Calculated properties

| compound | space group | case | theory | remark | defect formation energy [eV] |
|---|---|---|---|---|---|
| Hf4Mn | #87 | neutral interstitial C atom, in the hafnium-rich limit, using a cell of 25 atoms | MS0 | doubtful: it includes the strain energy of another functional's geometry | -1.2 |
| La2Rh2Au | P4/mbm | neutral La interstitial, 30-atom cell, from the pure elements | r2SCAN+SOC | doubtful: it includes the strain energy of another functional's geometry | 1.9 |